Within r2SCAN+rVV10, the reaction GeH3CH3(g) → GeH2CH3* + H* (dissociative adsorption) at facing atoms of two dimer rows (bare Si and bare Si) on 2×1-reconstructed clean Si(001) (periodic surface cell, 2.36 nm²) (remark: the saddle may be that of another motion) is found to have a transition-state interatomic distance of the Ge–Si bond made in the reaction of 3.41 Å, a transition-state interatomic distance of the H–Si bond made in the reaction of 1.71 Å, a TS bond length of the Ge–H bond that is cleaved of 1.68 Å and a lower bound on the TS imaginary frequency of 33 cm^-1.